TiHf3Se8 (P2/m) / r2SCAN+rVV10 / computed band gap: 0.27 eV
V11Ir (001) (Immm, no. 71), slab thickness = 12.5 Å / PBEsol / computed band gap: 0.00 eV